DFT results

Compound	Symmetry	System	Functional	Remark	Result
gas-phase reaction MoO2Br2 + C6H5OH → MoO(OC6H5)(OH)Br2	-	second reactant: a molecular model of a phenolic hydroxyl; surface modeled: an oxidised carbon mask, or a resist	transition-state theory with Eckart tunneling on PW6B95-D3(BJ)//ωB97X-D3(BJ)	not checked against measurements	log10 of the high-pressure-limit rate constant (cm³ molecule⁻¹ s⁻¹) at 100 °C -25.1; log10 of the high-pressure-limit rate constant (cm³ molecule⁻¹ s⁻¹) at 200 °C -23.2; log10 of the high-pressure-limit rate constant (cm³ molecule⁻¹ s⁻¹) at 300 °C -21.9; log10 of the high-pressure-limit rate constant (cm³ molecule⁻¹ s⁻¹) at 400 °C -21.0
loss of one I atom from adsorbed Al(CH₃)I₂ to the surface, forming Al(CH₃)I* and I*, on Al-terminated CuAl₂(001) (θ phase)	-	-	optB88-vdW//rev-vdW-DF2	this method puts whole depositions too far uphill	ΔrE for separately adsorbed species 0.07 eV
single Al vacancy on Al₃Lu(111) (L1_2 phase, Al/Lu termination)	-	unreconstructed surface	RPBE	not checked against measurements; this ideal face wouldn't be stable in equilibrium	effective formation energy E_f,eff at T = 300 °C, referenced to the stoichiometric bulk 0.68 eV
atomic H adsorbed on Ru(0001) precovered with 2.5 CN per nm²	-	1.59 nm² cell	optB88-vdW//rev-vdW-DF2	the same calculation in rev-vdW-DF2 missed its lab check on clean surfaces	H₂(g)-referenced formation energy -0.52 eV
bare Ir(111) surface	-	reaction Cl* + SiMe3* → SiMe3Cl (ligand's removal by a reducing agent's fragment; following SiMe3Cl → SiMe3* + Cl*; the grafted Si is bonded to one Ir of the surface), 1.02 nm² slab cell	RPBE//r2SCAN+rVV10	not checked against measurements	reaction energy ΔEr to the isolated products -0.41 eV; reaction energy to the adsorbed products, before desorption 0.07 eV; desorption energy of the volatile product -0.48 eV
Se-doped InAs (F-43m, 2.8×10²⁰ cm⁻³, 1.56% of As sites substituted)	-	neutral impurity centers of point symmetry -43m, periodically repeated, lattice vectors from the r2SCAN+rVV10 pristine crystal	DFT (r2SCAN)	not checked against measurements	average distance from Se to its nearest neighbors 2.744 angstrom; Se off-centering distance 0.00 angstrom; mean NN distance dNN of the replaced atom (undoped host) 2.634 angstrom
RuCl/Al-terminated RuAl(100) with an I precoverage of 5.6 nm⁻²	-	simulation cell of 1.07 nm² in the surface plane	optB88-vdW//rev-vdW-DF2	the same calculation in rev-vdW-DF2 missed its lab check on clean surfaces	energy of formation from Ru(s), HCl(g) and H₂(g) 0.08 eV; change in adsorption energy relative to the clean surface (positive = weaker binding) 0.76 eV
aqueous [MoCl(OH)(H2O)4]⁺	-	octahedral, quartet	B3LYP-D4/C-PCM with no outer waters	-	length of the Mo–Cl bond 2.423 angstrom; length of the Mo–O(H) bond 2.006 angstrom; shortest Mo–Ow bond distance 2.173 angstrom; greatest molybdenum–oxygen bond length to an aqua ligand 2.234 angstrom
the gas-phase ion-pair formation e⁻ + SnMe2(OMe) → SnMe2⁺ + OCH3⁻ + e⁻	-	-	CCSD(T)//ωB97X-D3(BJ)	not checked against measurements	thermodynamic threshold (T = 0 K) 8.52 eV
amorphous Al₂O₃ surface bearing 7.2 OH groups per nm²	-	Mo(CO)6 adsorbed on a full inhibitor layer of pyridine (bound by pyridine → pyridine*; 0.9 per nm²), lateral cell area: 1.11 nm²	transition-state theory on HSE06-D3(BJ)//r2SCAN+rVV10	not checked against measurements; one patch of a glass that a learned potential made; the slab has a lower form; with estimated vibrations	Arrhenius activation energy Ea,des for desorption of the intact molecule, T = 250 °C 0.88 eV; log10 of the molecular desorption rate constant in s⁻¹ at 150 °C 5.9; log10 of the molecular desorption rate constant in s⁻¹ at 250 °C 7.9; log10 of the molecular desorption rate constant in s⁻¹ at 350 °C 9.3
zinc-blende CdS	F-43m	interstitial Zn	HSE06 + a hydrogenic model with r2SCAN's band mass	a lower state may be missing; this method missed its lab check	(2+/+) defect level above the top of the valence band 2.00 eV; (2+/+) defect level below the bottom of the conduction band 0.11 eV; (+/0) defect level above the top of the valence band 2.08 eV; (+/0) defect level below the bottom of the conduction band 0.03 eV
zinc-blende GeSi	F-43m	Pd on Ge's site	DFT (r2SCAN)	-	net atomic charge of Pd from Bader analysis, defect charge state 0 -1.03 e; net atomic charge of Pd from Bader analysis, defect charge state -1 -1.15 e; net atomic charge of Pd from Bader analysis, defect charge state -2 -1.31 e
otherwise clean Ge(001)-(2×1) surface	-	reaction I* + H* → HI(g) (recombinative desorption) at facing atoms of two dimer rows (Ge-I and Ge-H), 2.56 nm² slab cell	rev-vdW-DF2//r2SCAN+rVV10	r2SCAN+rVV10 missed its lab check on barriers; no saddle was found	E_act 1.65 eV
a-In–Ga–Zn–O with cation ratio In:Ga:Zn = 1:1:4	-	Zn atom (bonded to 4 O; 3.87 Å from the defect) at an O vacancy (charge +2; the missing O was bonded to 1 In, 1 Ga and 2 Zn; nearest metals Ga at 2.0 Å, Zn at 2.1 Å, Zn at 2.6 Å, In at 2.7 Å and Zn at 3.2 Å)	HSE06 on r2SCAN geometries	such values missed their lab check; a learned potential made the glass; includes a lasting rearrangement of the glass	⁶⁷Zn quadrupole coupling constant (C_Q) -16.1 MHz
4H-carborundum	P6₃mc, #186	arsenic-oxygen pair (As_Si–O_C), most stable configuration of each charge state	DD-r2SCAN	not checked against measurements	V_rel (q = +1, EF = VBM) 3.9 Å^3; ΔV_rel (q = +1, EF = EC) 4.4 Å^3; change in formation energy per unit tensile biaxial strain in the (001) plane for charge state +1 with the Fermi level at the valence band maximum -194 meV/%; minimum ∂E_form/∂ε over orientations, uniaxial tension along [100] with lateral relaxation, charge state +1, Fermi level at Ev -129 meV/%; max. dE_f/dε over orientations (uniaxial stress ∥ [100], tensile ε > 0, q = +1, EF = E_VBM) 27 meV/%
tetragonal (P42/nmc) HfO2 with Y on 12.5% of the cation sites and compensating vacancies on 3.12% of the O sites, with the dopants filling adjacent cation planes in turn, normal to the polar phase's a axis	-	stress-free, Hf28Y4O62 cell	DFT (LDA)	not checked against measurements; the tetragonal cell is distorted, and is tetragonal only on average	one third of the trace of the optical dielectric tensor 5.04
H₃PO₄ attack on a GeF₃-OSiH₃ cluster representing oxidized SiGe with Ge–O bond rupture in aqueous medium	-	associative attack at 1 molar etchant, with 3 more water molecules included explicitly	r2SCAN-D4/SMD//B3LYP-D4	this method missed its lab check; in ωB97M-V/SMD it lies below a neighboring minimum, so is no barrier from that side	G_rel of the 3rd TS (H transfer, T = 25 °C, zero at separated reactants) -59.3 kJ/mol
CHNH on the Si-terminated (101̄2) surface of TaSi₂	-	-	rev-vdW-DF2	this method missed its lab check	ΔE_form with CH₄, NH₃ and H₂ gases as the energy reference 0.83 eV
bare W(110) surface	-	inhibitor layer of benzaldehyde (bound by benzaldehyde → C7H5O* + ½ H2), surface cell area 1.48 nm², 0.7 molecules nm⁻²	r2SCAN+rVV10	-	mean oxygen-tungsten bond length to the surface 1.97 angstrom; mean carbon-tungsten bond length to the surface 2.37 angstrom; mean Bader charge of the largest adsorbed fragment of a molecule -2.12 e; change in the cell's dipole moment from the uninhibited surface (positive if its positive end points outward) 0.34 e Å
zircon (ZrSiO₄)	-	silicon-site vacancy, charge -3, spin 1/2, about Cs symmetry, nucleus: Zr with 8 O at 1.91 to 2.37 Å, 4.52 Å from the atom with the most spin	r2SCAN on HSE06 geometries	this charge is never the stable one; the isotropic part lacks core polarization; in a test radical the isotropic part was over 25% off the all-electron value	⁹¹Zr dipolar hyperfine term T (A∥ = a_iso + 2T) -0.76 MHz
zirconium ruthenium silicide (ZrRuSi)	P6̄2m, #189	relaxed using the r2SCAN functional	r2SCAN + Boltzmann transport with a constant relaxation time	this method missed its lab check on Hall coefficients for a constant mean free path; so anisotropic that a polycrystal's value can lie far from the mean	ordinary Hall coefficient for B ∥ a and ωcτ ≪ 1 at 295 K (RH < 0 for electrons) -1.03 ×10⁻¹⁰ m³/C; initial slope dρ_H/dB of the ordinary Hall resistivity at 295 K for B ∥ c (negative if electron-like) -7.03 ×10⁻¹⁰ m³/C; ordinary Hall coefficient R0 in the weak-field limit at 295 K, averaged over directions (negative for electron-like carriers) -3.03 ×10⁻¹⁰ m³/C
a-In–Ga–Zn–O with cation ratio In:Ga:Zn = 1:4:1	-	Zn atom (neighbours O at 1.89, 1.89, 2.15 and 2.32 Å; nearest metal Ga at 2.79 Å; 4.29 Å from the defect) at an O vacancy (charge +1; the missing O was bonded to 1 In and 2 Ga; nearest metals Ga at 1.7 Å, Ga at 2.2 Å, In at 2.5 Å, Ga at 3.1 Å and Ga at 3.4 Å)	DFT (r2SCAN)	a learned potential made the glass; this form is never the stable one in HSE06	local s spin magnetization inside the PAW sphere 0.003 electrons; p component of the local spin magnetization in the PAW sphere 0.001 electrons; d component of the site-projected spin magnetisation (PAW sphere) 0.001 electrons
intermetallic RhBe	Pm3̄m, #221	relaxed using the r2SCAN functional	HSE06 + Boltzmann transport with a constant mean free path	the same calculation in r2SCAN missed its lab check	low-field ordinary Hall constant at 295 K (positive if hole-like) 1.23 ×10⁻¹⁰ m³/C
hydroxylated wurtzite ZnO(0001), with 5.6 bridging OH per nm², after replacing 1.8 OH per nm² by F	-	reaction OH(surface) + HF(g) → F(surface) + H2O(g), 1.08 nm² cell	rev-vdW-DF2//r2SCAN+rVV10	not checked against measurements; the polar slab has an unscreened field	average ΔE of reaction over the coverage range from zero to the present coverage -0.45 eV; ΔEr averaged over the coverage interval starting at 0.9 nm⁻² and ending at this coverage -0.52 eV